Simulation summary

[DFT (r2SCAN)] Zr8C5N3 (space group R-3m) (remark: metallic, and in good metals electrons carry most of the heat): electronic thermal conductivity from the Wiedemann–Franz law at 300 K = 52 W/mK, bulk/shear modulus ratio = 1.34, longitudinal wave speed c_L = 8.45 km s⁻¹, speed of sound (transverse waves) = 5.17 km s⁻¹, average elastic wave velocity v_m = 5.71 km s⁻¹, Debye temp. = 728 K, minimum lattice thermal conductivity κ_min = 1.9 W/mK
[DFT (r2SCAN)] Lu5NiPb3 (space group P63/mcm): absorption cross section per unit volume of a small sphere in water from 400 to 700 nm = 15 μm²/μm³, absorption cross section per unit volume of a small sphere in water from 700 to 1350 nm = 6.2 μm²/μm³
[DFT (r2SCAN)] Cu8Al2Ge (space group C2/m): lightness (L*) = 83, redness (a*) = 5, yellowness (b*) = 4, C*_ab = 6
[DFT (r2SCAN)] Sr2ZrPt4Sn3 (space group P-4m2): average Bader volume per Sr atom = 19.1 Å³, average Bader volume per Zr atom = 16.6 Å³, average Bader volume per Pt atom = 28.1 Å³, average Bader volume per Sn atom = 21.6 Å³